Computed values

* ZnMgCo4Hf2 (Amm2): LDA mean density of states in a window of roughly ±0.2 eV centred on EF 0.530 states/eV per atom
* AlIn2TiO6 (R3): WC mean density of states in a window of roughly ±0.2 eV centred on EF 0.478 states/eV per atom, spin polarization near EF 90.93 %, largest on-site spin moment 0.603 Bohr magnetons